DFT results

a monoclinic TaW2(100) slab in C2/m (9.6-Å-thick slab) was studied in r2SCAN meta-GGA, where its surface formation energy equals 4.0 J/m^2.
Within DFT (PBEsol), tetragonal Hf3RuCu2 in P4/mmm is found to have a DOS within ~0.2 eV of E_F of 0.970 states/eV per atom, a VRH shear modulus G of 55.33 GPa, a polycrystalline Young's modulus (Hill) of 149.0 GPa, an elastic stiffness constant C11 of 233.2 GPa, an elastic stiffness constant C12 of 136.3 GPa and an elastic stiffness constant C13 of 130.4 GPa.
Within EAM (force field), tetragonal TaAuAg in P4/nmm is found to have an elastic stiffness constant C11 of 188.2 GPa, an elastic stiffness constant C12 of 34.40 GPa, an elastic stiffness constant C13 of 100.9 GPa, an elastic stiffness constant C33 of 134.0 GPa and an elastic stiffness constant C44 of 38.67 GPa.
Co replacing Pt in tetragonal HfRuPtSi2 in I-4m2 (1/5 substitution) was studied in HISS, where its DOS within ~0.4 eV of E_F equals 0.261 states/eV per atom.
Ta replacing Mo in MAX-phase Mo2GaC (1/16 substitution) was studied in r²SCAN+rVV10, where its DOS within ~0.4 eV of E_F equals 0.548 states/eV per atom.
Within mBEEF, a monoclinic Ru2Co3(100) slab in C2/m (10.9-Å-thick slab) is found to have a DOS within ~0.2 eV of E_F of 0.992 states/eV per atom, a degree of spin polarisation around E_F of -0.31 % and a highest spin magnetic moment among all atomic sites of 1.981 Bohr magnetons.
N replacing Se (next to 1 Ag, 2 Sc and 1 Zr) in orthorhombic ScAgZrSe4 in Imma (1/32 substitution) was studied in DFT (PBEsol), where its substitution energy equals 1.0 eV.
A neutral vacancy on the Cr sublattice in tetragonal TiCrCo2 in P4/mmm (32-atom cell, μ_i = μ_i(pure element)) was studied in SOGGA11 (remark: doubtful: it includes the strain energy of another functional's geometry), where its ΔE_f equals 1.2 eV.
Within SevenNet-l3i5 (machine-learned potential), hexagonal Sc3NiAl5 in P-62m is found to have a formation energy per atom of -0.6 eV per atom.
Within DFT-LDA, Bi replacing Si in naquite (iron monosilicide) (1/16 substitution) is found to have a calculated HOMO-LUMO gap of 0.000 eV.
Within r2SCAN meta-GGA, hexagonal Zr3Ru2NiGa3 in P-62m is found to have a lattice constant a of 7.154 Å, a unit-cell parameter c of 3.333 Å, a density ρ of 8.358 g/cm3, an average nearest-neighbor distance of 2.618 Å and a shortest nearest-neighbor distance of 2.475 Å.
Within DFT-LDA, a sheet of 1T-HfS2 in P-3m1 (1 layer) is found to have an electron affinity of 5.4 eV.
Within optB88-vdW, a neutral native Al interstitial in tetragonal NbPd5Al in P4/mmm (calculated in a cell of 28 atoms) is found to have a DOS within ~0.4 eV of E_F of 0.623 states/eV per atom.
Pd substituting for Pt in V7Pt in Im-3m (1 in 4) was studied in DFT (PBEsol), where its DOS within ~0.4 eV of E_F equals 1.169 states/eV per atom.
a stannite CuZn2InS4(100) slab (8.1-Å-thick slab) was studied in HISS, where its electron affinity equals 3.3 eV.
tetragonal La2HfRuAs2O2 in P-4m2 was studied in PBEsol+DMFT, where its calculated E_g equals 0.0 eV.
A neutral Hf interstitial in Cs2Li2HfSe4 in C222 (36-atom cell) was studied in HSE06 hybrid DFT, where its maximum atomic displacement in the host lattice equals 3.099 Å.
Within DFT (PBEsol), a hexagonal Nb4InC2P(11-20) slab in P-6m2 (6.4-Å-thick slab) is found to have a DOS within ~0.2 eV of E_F of 0.648 states/eV per atom.
Within HSE06 hybrid DFT, a (100) film of PdAu4Ag3 (~10 Å thick ({110} of the parent tetragonal lattice)) is found to have a calculated E_g of 0.0 eV.
Within DFT-LDA, a tetragonal Sr2Pd2Ag(100) slab in P4/mbm (7.4-Å-thick slab) is found to have a work function of 2.8 eV.
Within HSEsol, a tetragonal Hf3Mn2Pd(110) slab in P4/mmm (9.0-Å-thick slab) (remark: doubtful: the cells may differ in a second way, such as a distortion that only some of them made, so their differences needn't come from the stated change) is found to have a net spin moment of 0.9 μ_B/atom.
Within DFT-LDA, Se replacing S in orthorhombic LuSBr in Pmmn (1/8 substitution) is found to have a calculated max. energy gap near E_F of 2.402 eV and a calculated HOMO-LUMO gap of 2.402 eV.
Within HSE06 hybrid DFT, hexagonal TiNb2N3 in P-6m2 is found to have a DOS within ~0.4 eV of E_F of 0.306 states/eV per atom.
Within SevenNet-l3i5 (machine-learned potential), Br substituting for F in K2TlGaF6 in R-3 (1 in 18) is found to have a substitution energy of 2.5 eV.